Calculated properties

| Crystal | Space group | Case | Functional | Remark | Conduction band minimum below the vacuum level [eV] |
|---|---|---|---|---|---|
| CuPt-type In$_{0.5}$Al$_{0.5}$P(11$\bar{2}$0) slab | - | 4.1 Å film | HSE06@PBE | - | 3.40 |
| AlScSe3 | P3m1, trigonal | sheet, number of layers: 1 | rSCAN | doubtful | 3.09 |